TbIr2Si2 (space group P4/nmm), (100) surface, 6.1 Å film
functional: optPBE-vdW
remark: doubtful: it includes the strain energy of another functional's geometry
surface energy: 1.71 J/m^2

BeZn2Se2Te (space group P3m1), (11-20) surface, 4.0 Å film
functional: HSE06 hybrid DFT
surface energy: 0.28 J/m^2

MoPd2 (space group Cmcm, No. 63), (001)-oriented surface, 11.1 Å thick film
functional: MACE-MPA-0 (machine-learned potential)
surface energy: 1.63 J/m^2

Sn2HgS3 (space group I4/mmm, No. 139), (100)-oriented surface, 3.9 Å thick film
functional: r2SCAN+SOC
remark: doubtful: it includes the strain energy of another functional's geometry
surface energy: 0.14 J/m^2

Co2PtTe6 (space group P-31m, No. 162), (11-20)-oriented surface, 13.4 Å thick film
functional: PET-OMat-S (machine-learned potential)
surface energy: 0.58 J/m^2

CsRbHCl (space group R3m, No. 160), (11-20)-oriented surface, 9.1 Å thick film
functional: HSE06 hybrid DFT
surface energy: 0.19 J/m^2

RuRh4Al5 (space group P4/mmm, No. 123), (101)-oriented surface, 5.8 Å thick film
functional: HSE06 hybrid DFT
remark: doubtful: it includes the strain energy of another functional's geometry
surface energy: 2.90 J/m^2

PdIn (space group C2/m, No. 12), (100)-oriented surface, 6.6 Å thick film
functional: HISS
remark: doubtful: it includes the strain energy of another functional's geometry
surface energy: 1.38 J/m^2

AlB2-type YB2 (space group P6/mmm), (10-11) surface, 20.5 Å film
functional: SG4
remark: doubtful: it includes the strain energy of another functional's geometry
surface energy: 1.98 J/m^2

TiW2AgAl5 (space group Fmm2, No. 42), (010)-oriented surface, 20.2 Å thick film
functional: r2SCAN+rVV10
remark: doubtful: it includes the strain energy of another functional's geometry
surface energy: 2.02 J/m^2

ordered W0.75Mo0.25C (space group P-6m2, No. 187), (11-20)-oriented surface, 7.2 Å thick film
functional: PET-OMAD-S (machine-learned potential)
surface energy: 3.92 J/m^2

CsTl2NbTe4 (space group I-42m, No. 121), (100)-oriented surface, 16.4 Å thick film
functional: HSE06 hybrid DFT
surface energy: 0.12 J/m^2

ZrS2 (space group Fd-3m), (001) surface, 12.9 Å film
functional: DFT (PBEsol)
surface energy: 0.57 J/m^2

Ag2GeSSe2 (space group Cmc21, No. 36), (010)-oriented surface, 7.1 Å thick film
functional: DFT (PBEsol)
surface energy: 0.18 J/m^2

GaAl3BAs5 (space group Imm2), (010) surface, 7.7 Å film
functional: r2SCAN meta-GGA
surface energy: 0.77 J/m^2

In3GaPSb3 (space group Cm), (010) surface, 6.6 Å film
functional: GAM
remark: doubtful: it includes the strain energy of another functional's geometry
surface energy: 0.35 J/m^2

Cd5ZnO6 (space group C2/m, No. 12), (010)-oriented surface, 14.7 Å thick film
functional: r2SCAN+D3(BJ)-ATM
surface energy: 1.53 J/m^2

KBr2 (space group C2/m), (010) surface, 9.8 Å film
functional: PET-OMat-S (machine-learned potential)
surface energy: 0.10 J/m^2

Ti3Ni (space group Cmcm), (001) surface, 4.1 Å film
functional: vdW-DF2
remark: doubtful: it includes the strain energy of another functional's geometry
surface energy: 1.48 J/m^2

VPd2NiGe2 (space group P-4m2, No. 115), (001)-oriented surface, 19.9 Å thick film
functional: r2SCAN meta-GGA
remark: doubtful: it includes the strain energy of another functional's geometry
surface energy: 0.88 J/m^2

ordered In0.5Ga0.5As (space group Amm2, No. 38), (110)-oriented surface, 8.7 Å thick film
functional: DFT-LDA
remark: doubtful: it includes the strain energy of another functional's geometry
surface energy: 0.53 J/m^2

AgCu8 (space group R-3, No. 148), (10-11)-oriented surface, 7.6 Å thick film
functional: r2SCAN+D4
surface energy: 2.12 J/m^2

Ir2Rh (space group P-3m1, No. 164), (0001)-oriented surface, 19.8 Å thick film
functional: r2SCAN+SOC
surface energy: 2.37 J/m^2

LaRuSi2 (space group P21/m, No. 11), (010)-oriented surface, 10.2 Å thick film
functional: r2SCAN+SOC
remark: doubtful: it includes the strain energy of another functional's geometry
surface energy: 1.47 J/m^2